Simulation summary

According to r²SCAN, an O atom (bonded to 2 In and 1 Ga; 3.02 Å from the defect) at interstitial H (charge -1; as H on metal; nearest metals Zn at 1.7 Å, In at 2.1 Å, Zn at 2.9 Å, In at 2.9 Å and Ga at 3.3 Å) in amorphous InGaZnO₄ with a low mass density of 4.75 g cm⁻³ (remark: not checked against measurements; a learned potential made the glass; usually not the lowest form at this charge; without the cell's charged background, about 0.2 eV higher per unit of positive charge; with the core hole its sign may differ) has an initial-state chemical shift of the O 1s binding energy from its mean in the defect-free film of -0.13 eV and a ΔEB(O 1s, initial state) with respect to the same site in the defect-free cell of -0.06 eV.